Simulation summary

Within RPBE on rescaled r²SCAN geometries, an isolated [21̄1̄0] nanowire with a diameter of 1.08 nm, made of ditantalum nitride [#164] (21-atom Ta₁₄N₇ repeat unit) (remark: not checked against measurements) is found to have an energy ΔE above the bulk crystalline phase (T = 0 K) of 0.810 eV per atom and a surface excess energy based on nominal area at 0 K of 2.57 J/m^2.